Simulation summary

AB-type thermal ALD of Rh on the Rh(211) surface (A = Rh(hfac)(CO)₂, B = H₂O), doses: 10 Pa for 2 s then 100 Pa for 10 s, with 5 s purges, hfac: hexafluoroacetylacetonate by a mean-field microkinetic model on r²SCAN+rVV10//rev-vdW-DF2 (worse than guessing on published processes) (remark: this model missed its lab check; every site acts as a step edge in the model; the precursor already loosens a ligand as it lands; the model has no sink for the precursor's carbon, so any that stays limits growth; the slab's lower magnetic state isn't used; self-limited growth) → net Rh deposition per ALD cycle at 200 °C 4.2 atoms/nm², net Rh deposition per ALD cycle at 300 °C 3.2 atoms/nm², net Rh deposition per ALD cycle at 400 °C 2.5 atoms/nm²